Relaxed structures from a DFT study of Cu on In's site at the perfect screw dislocation in InP (F-43m)

They can include metastable forms and reference structures, such as a clean host or a free molecule. Learned potentials proposed many of the starting structures, and made any amorphous part.

The defect in the dipole's cell (CuIn287P288), relaxed in r2SCAN:
576
Lattice="22.1075 -20.4519 2.0873 21.4886 20.4519 -2.0897 0 0 16.707" pbc="T T T"
In 31.321 10.637 -1.027
P 14.398 9.724 -0.787
P 28.898 9.836 -0.799
In 14.391 7.168 -0.696
P 26.489 6.434 -0.602
P 21.649 9.806 -0.567
In 16.805 10.593 -0.631
In 24.059 10.677 -0.614
P 16.803 13.15 -0.598
In 26.463 14.105 -0.642
P 19.252 6.376 -0.537
In 21.658 7.249 -0.518
P 24.052 13.235 -0.542
In 19.207 14.024 -0.509
In 19.28 3.824 -0.373
P 19.185 16.577 -0.346
In 21.584 17.461 -0.327
In 17.1 0.406 -0.037
In 42.366 0.418 0.028
In 24.19 0.458 -0.013
P 21.497 20.007 -0.028
P 14.77 -0.534 0.052
In 6.024 0.497 0.106
P 26.765 -3.784 0.432
In 14.698 -3.075 0.416
P 5.918 3.036 0.417
In 37.412 3.749 0.438
In 29.195 -2.946 0.555
P 35 2.84 0.608
P 12.347 -4.049 0.739
In 8.326 3.851 0.681
In 12.284 -6.568 0.818
P 8.329 6.418 0.788
P 31.624 -7.205 0.878
In 32.555 7.207 0.919
P 10.748 9.782 1.027
P 32.549 9.773 1.022
In 10.746 7.216 1.138
P 9.837 -7.255 1.181
P 30.127 6.434 1.239
In 34.013 -6.332 1.252
In 13.169 10.599 1.255
In 27.695 10.693 1.321
P 33.945 -3.729 1.374
P 13.231 2.89 1.385
In 30.104 3.887 1.393
P 15.616 6.339 1.427
P 27.697 13.257 1.411
P 11.152 -0.616 1.525
In 18.026 7.203 1.536
In 25.279 7.282 1.496
P 18.019 9.761 1.472
P 25.278 9.84 1.463
In 20.427 10.632 1.523
In 15.577 14.011 1.471
P 4.945 -3.788 1.64
In 36.402 -3.02 1.641
In 7.343 -2.878 1.562
P 27.708 3.022 1.644
In 15.627 3.78 1.591
P 22.873 6.407 1.577
P 20.418 13.189 1.577
In 22.824 14.063 1.566
P 20.494 2.966 1.745
In 22.893 3.851 1.738
P 22.792 16.616 1.742
P 36.213 -0.478 2.001
In 13.46 0.381 2.009
P 18.199 -0.468 2.12
P 25.416 -0.403 2.091
In 20.59 0.421 2.073
In 38.661 0.385 2.1
In 2.386 0.455 2.08
In 27.816 0.499 2.136
P 7.24 -0.357 2.171
P 20.806 -17.486 2.402
In 23.208 -16.599 2.412
P 23.108 -3.831 2.401
In 18.28 -3.017 2.392
P 15.882 -3.897 2.53
In 25.51 -2.941 2.473
P 38.64 2.925 2.497
In 4.719 3.878 2.522
P 23.182 -14.044 2.565
In 18.327 -13.261 2.603
In 25.589 -13.173 2.647
In 20.734 -9.823 2.616
P 20.728 -7.265 2.563
In 23.135 -6.386 2.577
P 15.915 -14.139 2.703
P 18.325 -10.701 2.667
P 25.59 -10.612 2.677
P 28.004 -7.173 2.735
In 15.89 -6.452 2.667
In 11.037 -3.023 2.699
In 27.997 -9.733 2.822
P 30.45 -3.735 2.757
P 9.554 3.125 2.841
In 33.711 3.712 2.841
In 13.482 -9.866 2.883
P 13.486 -7.31 2.921
In 30.422 -6.309 2.926
P 33.774 6.297 2.942
In 9.486 0.589 3.09
In 31.33 10.656 3.149
P 35.279 -7.294 3.303
In 8.627 -6.337 3.314
P 31.363 2.798 3.28
P 11.983 6.349 3.277
In 11.988 3.776 3.397
In 28.919 7.265 3.369
P 14.38 9.766 3.388
P 28.911 9.828 3.38
P 8.663 -3.762 3.514
In 14.392 7.202 3.481
In 16.796 10.609 3.542
In 26.46 14.093 3.529
In 32.795 -2.878 3.586
P 19.242 6.357 3.641
P 26.497 6.438 3.573
P 21.645 9.794 3.609
In 24.054 10.667 3.564
P 16.788 13.168 3.572
P 24.049 13.225 3.633
P 37.67 -3.886 3.695
P 16.853 2.919 3.727
In 26.504 3.885 3.735
In 21.649 7.236 3.659
In 19.197 14.035 3.668
In 3.705 -2.952 3.775
In 40.071 -3.015 3.834
P 24.108 2.999 3.839
In 19.261 3.8 3.806
P 19.167 16.591 3.83
In 21.569 17.472 3.853
P 39.994 -0.466 4.106
In 16.896 0.381 4.146
In 24.194 0.45 4.145
Cu 31.077 0.74 4.078
P 3.538 -0.417 4.159
P 21.812 -0.444 4.167
P 29.116 -0.32 4.189
In 42.387 0.42 4.157
In 5.909 0.455 4.246
P 21.466 20.019 4.155
P 14.457 -0.489 4.255
In 35.16 0.373 4.26
P 24.427 -17.451 4.48
In 19.564 -16.652 4.51
P 19.495 -3.876 4.488
In 21.893 -2.99 4.469
In 19.515 -6.43 4.648
P 26.736 -3.788 4.604
In 14.632 -3.036 4.591
P 5.945 3.018 4.595
In 37.416 3.78 4.639
P 19.549 -14.094 4.675
P 26.802 -14.019 4.741
In 21.957 -13.214 4.658
P 21.952 -10.655 4.707
P 17.112 -7.308 4.739
P 24.356 -7.222 4.684
In 29.119 -2.834 4.706
In 14.696 -13.303 4.832
In 17.111 -9.866 4.769
In 24.362 -9.781 4.751
In 26.765 -6.343 4.789
P 32.807 -0.479 4.794
P 35.026 2.897 4.841
In 29.21 -13.167 4.93
P 14.707 -10.745 4.924
P 29.208 -10.611 4.925
P 12.192 -3.783 4.889
In 8.326 3.964 4.903
In 12.229 -6.378 4.987
P 8.316 6.497 4.978
P 31.633 -7.242 5.05
In 32.538 7.186 5.07
In 31.628 -9.801 5.161
P 10.75 9.793 5.206
P 32.543 9.756 5.189
In 10.754 7.231 5.313
P 9.832 -7.226 5.361
In 34.075 -6.536 5.399
In 30.17 3.732 5.403
P 30.138 6.331 5.397
P 34.139 -4.016 5.475
In 13.17 10.601 5.469
In 27.685 10.688 5.486
P 13.213 2.827 5.596
P 15.607 6.317 5.596
P 18.015 9.757 5.639
P 25.272 9.83 5.639
P 27.678 13.245 5.588
In 7.365 -2.926 5.713
In 18.016 7.196 5.709
In 25.278 7.272 5.668
In 20.424 10.632 5.695
P 20.42 13.192 5.746
In 15.58 13.992 5.666
In 22.828 14.069 5.737
P 4.953 -3.804 5.81
In 36.492 -3.066 5.816
P 27.726 3.022 5.811
In 15.613 3.751 5.775
P 22.87 6.403 5.753
P 20.494 2.964 5.919
In 22.895 3.847 5.911
P 22.804 16.625 5.908
In 9.462 0.55 6.042
In 27.757 0.473 6.147
P 18.199 -0.48 6.215
P 36.562 -0.528 6.166
In 20.584 0.417 6.209
P 7.122 -0.418 6.299
P 25.371 -0.41 6.274
In 38.892 0.405 6.26
In 2.372 0.455 6.29
In 13.354 0.344 6.44
In 18.265 -3.025 6.549
P 20.802 -17.488 6.568
In 23.203 -16.606 6.579
P 23.103 -3.834 6.59
In 25.504 -2.945 6.648
P 23.182 -14.05 6.737
P 20.727 -7.262 6.747
P 15.869 -3.913 6.661
P 38.686 2.931 6.667
In 4.715 3.876 6.672
In 18.332 -13.249 6.782
In 25.588 -13.177 6.824
In 20.736 -9.819 6.796
In 15.885 -6.468 6.825
In 23.134 -6.388 6.756
P 15.925 -14.115 6.898
P 18.328 -10.691 6.851
P 25.581 -10.62 6.851
P 27.986 -7.207 6.903
P 30.412 -3.802 6.868
In 13.473 -9.878 7.015
In 27.994 -9.764 6.993
P 13.473 -7.317 7.015
P 32.983 -0.652 7.029
P 9.542 2.986 6.971
In 33.734 3.765 7.015
In 30.401 -6.356 7.084
In 11.041 -3.131 7.13
P 33.764 6.337 7.124
In 31.319 10.631 7.318
P 11.968 6.34 7.449
In 8.605 -6.359 7.503
In 32.846 -3.16 7.47
In 11.94 3.774 7.549
In 28.91 7.252 7.484
P 28.901 9.813 7.535
P 35.273 -7.295 7.552
P 11.15 -0.615 7.614
P 31.332 2.966 7.558
P 14.397 9.723 7.562
P 8.612 -3.8 7.728
P 26.496 6.423 7.745
In 14.391 7.166 7.655
In 16.804 10.591 7.722
In 24.056 10.678 7.737
In 26.461 14.106 7.707
P 19.25 6.376 7.816
In 21.657 7.249 7.833
P 21.646 9.806 7.785
P 16.803 13.147 7.753
P 24.049 13.236 7.811
In 19.207 14.024 7.845
P 37.677 -3.907 7.916
In 3.719 -2.937 7.942
P 16.883 2.934 7.908
In 26.521 3.866 7.899
In 40.071 -3.022 8.031
P 24.112 3.003 8.016
In 19.279 3.823 7.979
P 19.188 16.578 8.007
In 21.586 17.463 8.027
In 35.17 0.336 8.149
P 3.623 -0.398 8.335
P 21.763 -0.435 8.348
P 28.901 -0.42 8.311
In 17.101 0.405 8.315
In 24.155 0.457 8.32
P 21.499 20.009 8.326
P 14.77 -0.535 8.405
P 40.005 -0.477 8.355
In 42.385 0.421 8.371
In 6.023 0.497 8.46
In 31.251 0.536 8.493
In 21.872 -2.983 8.643
P 24.419 -17.447 8.655
In 19.592 -16.632 8.689
P 19.471 -3.866 8.662
P 19.563 -14.08 8.85
In 21.968 -13.209 8.833
In 19.503 -6.422 8.825
P 26.747 -3.803 8.778
In 14.697 -3.077 8.769
P 5.918 3.036 8.77
In 37.412 3.75 8.791
P 26.805 -14.018 8.918
P 21.958 -10.653 8.883
In 17.101 -9.853 8.948
In 24.366 -9.782 8.929
P 17.095 -7.293 8.919
P 24.357 -7.226 8.861
In 29.161 -2.923 8.874
In 14.689 -13.265 9.01
In 26.766 -6.356 8.961
P 35.014 2.826 8.972
In 8.326 3.849 9.035
In 29.207 -13.147 9.14
P 14.685 -10.699 9.102
P 29.212 -10.593 9.115
P 12.346 -4.052 9.092
P 8.329 6.416 9.142
P 31.631 -7.22 9.227
In 12.283 -6.571 9.169
In 31.639 -9.788 9.345
In 32.554 7.228 9.256
P 10.749 9.776 9.382
P 32.551 9.79 9.374
P 9.836 -7.26 9.531
In 10.746 7.21 9.492
In 34.035 -6.394 9.598
In 30.131 3.952 9.628
P 30.117 6.487 9.58
In 13.174 10.581 9.614
P 34.013 -3.806 9.696
P 13.23 2.89 9.739
In 27.696 10.693 9.65
P 15.614 6.34 9.782
In 25.283 7.281 9.834
P 18.018 9.762 9.827
P 25.28 9.839 9.811
P 27.697 13.257 9.755
In 15.584 13.995 9.83
In 7.341 -2.879 9.915
P 11.152 -0.616 9.877
In 15.627 3.781 9.944
P 22.874 6.409 9.928
In 18.025 7.204 9.889
In 20.426 10.633 9.877
P 20.415 13.19 9.933
In 22.823 14.064 9.92
P 4.943 -3.786 9.993
In 36.446 -3.041 9.989
P 27.747 3.019 9.988
P 20.494 2.968 10.099
In 22.894 3.853 10.085
P 22.79 16.617 10.099
P 36.299 -0.493 10.313
P 25.35 -0.412 10.445
In 13.461 0.381 10.362
In 20.584 0.424 10.431
In 38.726 0.388 10.43
In 2.388 0.456 10.435
In 27.728 0.461 10.376
P 18.195 -0.466 10.476
P 7.238 -0.357 10.526
P 20.814 -17.484 10.75
In 18.28 -3.016 10.747
In 23.214 -16.597 10.763
P 23.1 -3.835 10.754
In 25.501 -2.951 10.812
P 38.664 2.926 10.839
P 23.184 -14.043 10.917
P 20.725 -7.265 10.916
In 23.132 -6.389 10.928
P 15.882 -3.894 10.884
In 4.721 3.878 10.876
In 18.33 -13.26 10.955
In 25.591 -13.174 11
P 18.326 -10.699 11.02
P 25.588 -10.614 11.029
In 20.734 -9.824 10.969
In 15.892 -6.449 11.02
P 15.92 -14.137 11.056
P 28.002 -7.18 11.084
P 30.458 -3.756 11.077
In 11.037 -3.022 11.051
In 13.485 -9.858 11.234
In 27.996 -9.739 11.174
P 9.553 3.124 11.196
In 33.788 3.78 11.151
P 13.488 -7.303 11.274
In 30.422 -6.331 11.271
P 33.787 6.346 11.29
In 9.485 0.587 11.444
In 31.303 0.584 11.416
In 31.332 10.672 11.498
P 11.983 6.348 11.633
P 35.287 -7.316 11.669
In 8.627 -6.336 11.662
P 31.354 3.123 11.7
In 28.896 7.313 11.697
P 28.905 9.865 11.726
In 11.988 3.775 11.752
In 14.393 7.2 11.839
P 14.38 9.764 11.753
P 8.663 -3.761 11.865
In 32.845 -3.051 11.861
P 26.495 6.444 11.921
In 16.797 10.606 11.901
In 24.057 10.667 11.914
P 16.787 13.165 11.935
In 26.463 14.09 11.878
In 26.511 3.889 12.047
P 19.243 6.359 11.994
In 21.651 7.238 12.01
P 21.647 9.796 11.962
P 24.051 13.224 11.985
In 19.197 14.034 12.026
P 37.683 -3.9 12.057
In 3.704 -2.952 12.13
P 16.853 2.921 12.081
In 40.082 -3.019 12.193
P 24.114 3.009 12.19
In 19.261 3.802 12.159
P 19.163 16.59 12.195
In 21.566 17.472 12.213
P 40.005 -0.468 12.466
P 3.535 -0.417 12.516
P 21.806 -0.441 12.529
P 29.076 -0.331 12.477
In 16.896 0.384 12.503
In 35.311 0.386 12.537
In 42.396 0.421 12.516
In 24.178 0.465 12.505
P 21.46 20.019 12.521
P 14.458 -0.486 12.61
In 5.907 0.455 12.602
P 24.429 -17.45 12.833
P 19.499 -3.871 12.843
In 21.897 -2.987 12.825
In 19.583 -16.645 12.86
P 26.746 -3.779 12.948
In 14.634 -3.032 12.946
P 5.944 3.018 12.95
P 19.556 -14.088 13.027
In 21.964 -13.208 13.011
P 24.36 -7.215 13.036
In 19.52 -6.425 13.003
In 29.142 -2.866 13.028
P 33.004 -0.627 12.955
In 37.455 3.787 12.979
P 26.803 -14.019 13.095
P 21.956 -10.65 13.06
In 17.121 -9.856 13.122
In 24.366 -9.775 13.104
P 17.117 -7.3 13.093
In 26.771 -6.341 13.138
P 35.057 2.892 13.148
In 14.716 -13.279 13.179
P 12.193 -3.776 13.242
In 29.21 -13.168 13.284
P 14.716 -10.725 13.277
P 29.207 -10.612 13.28
In 12.231 -6.37 13.34
In 8.326 3.965 13.258
P 8.316 6.498 13.333
P 31.633 -7.248 13.404
In 32.554 7.225 13.422
In 31.628 -9.808 13.516
P 32.549 9.787 13.543
P 10.749 9.796 13.563
P 9.833 -7.214 13.714
In 10.754 7.232 13.668
In 34.082 -6.569 13.768
P 34.14 -4.048 13.846
In 30.091 3.936 13.792
P 30.119 6.476 13.762
In 13.168 10.605 13.834
In 27.684 10.694 13.847
P 27.679 13.25 13.944
P 13.213 2.828 13.95
P 15.608 6.317 13.952
In 25.277 7.275 14.019
P 18.018 9.757 13.996
P 25.274 9.832 13.993
In 20.428 10.631 14.049
In 15.575 13.994 14.027
In 7.366 -2.926 14.066
In 15.613 3.751 14.13
P 22.871 6.406 14.106
In 18.018 7.196 14.063
P 20.423 13.19 14.101
In 22.832 14.067 14.091
P 4.955 -3.807 14.162
In 36.496 -3.086 14.17
P 27.715 3.054 14.161
P 20.496 2.966 14.272
In 22.894 3.853 14.262
P 22.807 16.624 14.263
In 9.461 0.551 14.396
P 36.567 -0.538 14.524
In 27.754 0.511 14.489
P 18.202 -0.476 14.573
P 25.393 -0.405 14.619
In 20.588 0.421 14.574
In 38.906 0.401 14.624
In 2.368 0.455 14.649
P 7.122 -0.419 14.652
In 13.354 0.345 14.795
P 20.808 -17.486 14.923
In 23.208 -16.604 14.934
P 23.119 -3.824 14.944
In 18.269 -3.021 14.905
P 15.873 -3.907 15.015
In 25.525 -2.947 15.005
P 38.691 2.928 15.02
In 4.715 3.877 15.027
P 23.184 -14.048 15.092
In 18.343 -13.243 15.135
P 20.735 -7.256 15.101
In 23.143 -6.381 15.111
P 15.934 -14.11 15.247
In 25.591 -13.173 15.178
P 18.334 -10.685 15.205
P 25.582 -10.616 15.205
In 20.743 -9.814 15.15
In 15.891 -6.461 15.179
P 30.399 -3.797 15.216
P 33.003 -0.635 15.195
In 27.994 -9.761 15.347
P 27.985 -7.201 15.257
P 9.543 2.986 15.325
In 33.813 3.794 15.314
In 13.483 -9.86 15.369
P 13.478 -7.304 15.369
In 30.401 -6.362 15.437
In 11.042 -3.129 15.485
P 33.773 6.354 15.468
In 32.821 -3.152 15.808
P 11.969 6.342 15.803
P 35.265 -7.288 15.933
In 8.606 -6.355 15.859
P 31.344 3.155 15.873
In 11.94 3.776 15.903
In 28.896 7.282 15.892
P 11.15 -0.614 15.969
In 31.017 0.697 15.971
P 8.613 -3.797 16.082
P 37.658 -3.903 16.287
In 3.722 -2.94 16.296
P 16.884 2.934 16.262
In 26.499 3.882 16.262
In 40.057 -3.02 16.393
P 24.104 3.001 16.368
In 35.197 0.383 16.491
P 39.979 -0.477 16.736
P 3.624 -0.401 16.69
P 21.79 -0.431 16.702
P 28.921 -0.406 16.699
P 24.418 -17.447 17.012
In 19.598 -16.631 17.043
P 19.48 -3.862 17.015
In 21.882 -2.978 16.999
P 19.565 -14.079 17.205
In 21.971 -13.206 17.188
P 21.962 -10.649 17.237
P 24.366 -7.217 17.216
In 19.509 -6.418 17.179
P 26.806 -14.016 17.272
In 17.108 -9.848 17.302
In 24.371 -9.775 17.284
P 17.1 -7.288 17.272
In 26.775 -6.344 17.321
In 14.703 -13.254 17.361
In 29.208 -13.142 17.494
P 14.69 -10.691 17.454
P 29.213 -10.587 17.469
In 31.639 -9.776 17.699
